BEEF-vdW on rescaled rev-vdW-DF2 geometries run on magnesium incorporated at one lattice site of the silicon plane that terminates the (112) surface of tetragonal WSi₂ (remark: the same calculation in rev-vdW-DF2 missed its lab check on pure metals) finished: substitution energy (Mg taken from solid Mg, Si returned to solid Si) = -0.38 eV, segregation energy (from the like site 4.4 Å deep, negative if this site is favored) = -1.91 eV
rev-vdW-DF2 run on Mo in place of one Si atom in the top plane of the Si-terminated TaSi2(10-12) surface, Mo relaxes off the site (remark: this method missed its lab check on pure metals) finished: substitution energy (Mo taken from solid Mo, Si returned to solid Si) = 2.42 eV, segregation energy (from the like site 4.2 Å deep, negative if this site is favored) = 0.31 eV
BEEF-vdW on rescaled rev-vdW-DF2 geometries run on Cu(110) slab with a single Mn-for-Cu substitution at 3.7 Å depth (remark: the same calculation in rev-vdW-DF2 missed its lab check on pure metals) finished: substitution energy (Mn taken from a free Mn atom, Cu returned to solid Cu) = -2.93 eV
r2SCAN+rVV10 on rescaled rev-vdW-DF2 geometries run on Ru in place of one Ni atom 2.1 Å below the Al/Ni-terminated NiAl(110) surface (remark: the same calculation in rev-vdW-DF2 missed its lab check on pure metals) finished: substitution energy (Ru taken from solid Ru, Ni returned to ferromagnetic solid Ni) = 0.02 eV, segregation energy (from the like site 4.2 Å deep, negative if this site is favored) = 0.13 eV
r2SCAN+rVV10 on rescaled rev-vdW-DF2 geometries run on Sb-substituted Ti(0001) (one host atom replaced in the top layer) (remark: the same calculation in rev-vdW-DF2 missed its lab check on pure metals; magnetic, but relaxed without spin) finished: substitution energy (Sb taken from gaseous SbH3 minus 3/2 H2, Ti returned to solid Ti) = -4.66 eV
r2SCAN+rVV10 on rescaled rev-vdW-DF2 geometries run on N in place of one Al atom in the top plane of the Al/Sc-terminated Al3Sc(111) surface, N relaxes off the site (remark: the same calculation in rev-vdW-DF2 missed its lab check on pure metals) finished: substitution energy (N taken from gaseous NH3 minus 3/2 H2, Al returned to solid Al) = 0.40 eV, segregation energy (from the like site 4.9 Å deep, negative if this site is favored) = -0.61 eV
RPBE on rescaled rev-vdW-DF2 geometries run on B in place of one Ni atom 4.4 Å below the Ni-terminated δ-Ni2Si(100) surface, axes b < a < c (remark: the same calculation in rev-vdW-DF2 missed its lab check on pure metals; the clean slab may be magnetic) finished: substitution energy (B taken from gaseous BH3 minus 3/2 H2, Ni returned to ferromagnetic solid Ni) = 1.79 eV
DFT-r2SCAN run on La on W's site in amorphous W2N, mean over sites (remark: not checked against measurements; a learned potential made the glass) finished: substitution energy (against bulk La and bulk W) = 2.00 eV